DFT results

A C atom (in C2H2; bonded to H and C, and to O of the surface) of reacted C2H2 (turned into C2H3O (with OH from the slab, on Si)) on α-cristobalite SiO2(101) with 4.9 single silanols per nm² (coverage 0.61 per nm²) was studied in r2SCAN+rVV10 (remark: other products may be lower), where its bond length C-H equals 1.09 Å, its bond length C-C equals 1.34 Å, its bond length C-O (to the surface) equals 1.36 Å and its height above the adsorbate-free surface's top heavy atom equals 1.0 Å.
Within r2SCAN+rVV10, a C atom (in C5H9N2, which has no bond to the surface; bonded to H, C and N; one of 2 alike) of reacted 1,3-dimethylimidazol-2-ylidene (turned into C5H9N2 (with H from the slab, with no bond to the surface)) on Ru(0001) fully covered with fcc-site H (at a coverage of 0.99/nm²) (remark: other products may be lower) is found to have a bond length C-H of 1.08 Å, a bond length C-C of 1.36 Å, a bond length C-N of 1.38 Å and a height above the adsorbate-free surface's top heavy atom of 3.7 Å.